First-principles data

HSE06 run on Ba4SiBr4 (C2/m) finished: ΔH_f = -1.79 eV per atom
r2SCAN+rVV10 run on Ni3InSnSe2 (R-3m) finished: ΔH_f = -0.35 eV per atom
r2SCAN run on ordered Hf0.5Zr0.5Ge2 (Amm2) finished: ΔH_f = -0.55 eV per atom
r2SCAN run on Sc2BiO2 (I4/mmm) finished: ΔH_f = -2.78 eV per atom
PBEsol run on PdBaSi3 (I4mm) finished: ΔH_f = -0.59 eV per atom
HSE06 run on Ag2InGaO4 (P-3m1) finished: ΔH_f = -1.13 eV per atom
HSE06 run on cubic hafnium vanadate (Pa-3) finished: ΔH_f = -2.82 eV per atom
r2SCAN run on BiAc2Te (Pmmn) finished: ΔH_f = -1.55 eV per atom